- MnCd2S2Se (P3m1, #156): PBE (remark: not the ground state) magnetic moment 0.83 μB per atom
- rutile FeF2 (P42/mnm), -1% biaxial strain in the (001) plane: PBE+D2 magnetic moment 0.00 μB per atom; vs measured: FeF2 (amorphous): saturation moment per atom = 1.3 μB (film, approximate; saturated at high field, below 21 K, magnetization)